Relaxed structures from a DFT study of perovskite BaZrO3 with 2 Na for Ba and 1 O vacancy in 8 formula units; lowest arrangement found, stress-free

They can include metastable forms, forms that only their symmetry keeps from distorting, and reference structures, such as a clean host or a free molecule. Many lattices were held, and may come from another functional. Learned potentials proposed many of the starting structures, and made any amorphous part.

A crystal, started in the perovskite structure (Ba6Na2Zr8O23), loosely relaxed in PBEsol with the lattice free:
{"group": "Amm2", "cell": {"a": 8.383, "b": 11.729, "c": 11.736}, "sites": [["Ba", "2a", 0, 0, 0.0073], ["Ba", "2a", 0, 0, 0.4929], ["Ba", "2b", 0.5, 0, 0.0136], ["Ba", "2b", 0.5, 0, 0.4909], ["Ba", "4d", 0, 0.2435, 0.2507], ["Na", "4e", 0.5, 0.2172, 0.2679], ["O", "2a", 0, 0, 0.2464], ["O", "2b", 0.5, 0, 0.258], ["O", "2b", 0.5, 0, 0.7602], ["O", "4d", 0, 0.2494, 0.0056], ["O", "4e", 0.5, 0.2498, 0.9887], ["O", "8f", 0.2153, 0.1208, 0.8726], ["O", "8f", 0.2269, 0.1199, 0.6265], ["O", "8f", 0.2455, 0.1238, 0.3766], ["O", "8f", 0.2576, 0.123, 0.123], ["Zr", "4c", 0.2521, 0, 0.2507], ["Zr", "4c", 0.2682, 0, 0.7519], ["Zr", "8f", 0.2493, 0.2499, 0.001]]}

A crystal, started in the perovskite structure (Ba6Na2Zr8O23), loosely relaxed in PBEsol with the lattice free:
{"group": "Amm2", "cell": {"a": 8.348, "b": 11.751, "c": 11.715}, "sites": [["Ba", "2a", 0, 0, 0.4901], ["Ba", "2b", 0.5, 0, 0.4899], ["Ba", "4d", 0, 0.2415, 0.2457], ["Ba", "4e", 0.5, 0.2394, 0.2455], ["Na", "2a", 0, 0, 0.9879], ["Na", "2b", 0.5, 0, 0.0302], ["O", "2a", 0, 0, 0.245], ["O", "2b", 0.5, 0, 0.2586], ["O", "2b", 0.5, 0, 0.778], ["O", "4d", 0, 0.2381, 0.5126], ["O", "4e", 0.5, 0.2465, 0.4884], ["O", "8f", 0.2055, 0.1247, 0.8704], ["O", "8f", 0.2457, 0.1242, 0.3741], ["O", "8f", 0.2468, 0.121, 0.6293], ["O", "8f", 0.2655, 0.1298, 0.1272], ["Zr", "4c", 0.2492, 0, 0.2437], ["Zr", "4c", 0.2675, 0, 0.7565], ["Zr", "8f", 0.2462, 0.2464, 0.9967]]}

A crystal, started in the perovskite structure (Ba6Na2Zr8O23), relaxed in PBEsol with the lattice free:
{"group": "Pmm2", "cell": {"a": 8.301, "b": 8.378, "c": 8.301}, "sites": [["Ba", "2e", 0.2565, 0, 0.5147], ["Ba", "2f", 0.2542, 0.5, 0.5103], ["Ba", "2f", 0.2581, 0.5, 0.9953], ["Na", "2e", 0.3088, 0, 0.9876], ["O", "1a", 0, 0, 0.2612], ["O", "1a", 0, 0, 0.7296], ["O", "1b", 0, 0.5, 0.7424], ["O", "1c", 0.5, 0, 0.2529], ["O", "1c", 0.5, 0, 0.7481], ["O", "1d", 0.5, 0.5, 0.2482], ["O", "1d", 0.5, 0.5, 0.7524], ["O", "2g", 0, 0.2725, 0.4926], ["O", "2g", 0, 0.2894, 0.0069], ["O", "2h", 0.5, 0.2456, 0.501], ["O", "2h", 0.5, 0.2471, 0.0015], ["O", "4i", 0.2436, 0.2781, 0.2539], ["O", "4i", 0.2496, 0.2503, 0.7458], ["Zr", "2g", 0, 0.2319, 0.2474], ["Zr", "2g", 0, 0.2503, 0.7567], ["Zr", "2h", 0.5, 0.2478, 0.7541], ["Zr", "2h", 0.5, 0.2514, 0.2503]]}

A crystal, started in the perovskite structure (Ba6Na2Zr8O23), relaxed in r2SCAN+rVV10 with the lattice free:
{"group": "Pmm2", "cell": {"a": 8.327, "b": 8.4, "c": 8.323}, "sites": [["Ba", "2e", 0.2554, 0, 0.5127], ["Ba", "2f", 0.2545, 0.5, 0.5103], ["Ba", "2f", 0.2583, 0.5, 0.995], ["Na", "2e", 0.3101, 0, 0.9846], ["O", "1a", 0, 0, 0.257], ["O", "1a", 0, 0, 0.7344], ["O", "1b", 0, 0.5, 0.7414], ["O", "1c", 0.5, 0, 0.2547], ["O", "1c", 0.5, 0, 0.7476], ["O", "1d", 0.5, 0.5, 0.246], ["O", "1d", 0.5, 0.5, 0.7541], ["O", "2g", 0, 0.2683, 0.4931], ["O", "2g", 0, 0.2903, 0.0074], ["O", "2h", 0.5, 0.2434, 0.0017], ["O", "2h", 0.5, 0.2475, 0.5011], ["O", "4i", 0.2436, 0.2765, 0.2544], ["O", "4i", 0.2497, 0.2498, 0.7478], ["Zr", "2g", 0, 0.2315, 0.2463], ["Zr", "2g", 0, 0.2498, 0.7574], ["Zr", "2h", 0.5, 0.2472, 0.7541], ["Zr", "2h", 0.5, 0.2508, 0.2497]]}

A crystal, started in the perovskite structure (Ba6Na2Zr8O23), relaxed in LDA with the lattice free:
{"group": "Pmm2", "cell": {"a": 8.24, "b": 8.314, "c": 8.239}, "sites": [["Ba", "2e", 0.2565, 0, 0.5144], ["Ba", "2f", 0.2535, 0.5, 0.5105], ["Ba", "2f", 0.2579, 0.5, 0.9953], ["Na", "2e", 0.3169, 0, 0.989], ["O", "1a", 0, 0, 0.2665], ["O", "1a", 0, 0, 0.7254], ["O", "1b", 0, 0.5, 0.7429], ["O", "1c", 0.5, 0, 0.2513], ["O", "1c", 0.5, 0, 0.7489], ["O", "1d", 0.5, 0.5, 0.2463], ["O", "1d", 0.5, 0.5, 0.753], ["O", "2g", 0, 0.2752, 0.4928], ["O", "2g", 0, 0.2905, 0.007], ["O", "2h", 0.5, 0.2444, 0.5008], ["O", "2h", 0.5, 0.2448, 0.0014], ["O", "4i", 0.2438, 0.2794, 0.2542], ["O", "4i", 0.2496, 0.2506, 0.7447], ["Zr", "2g", 0, 0.2324, 0.2479], ["Zr", "2g", 0, 0.2501, 0.7569], ["Zr", "2h", 0.5, 0.2479, 0.7538], ["Zr", "2h", 0.5, 0.2516, 0.2505]]}
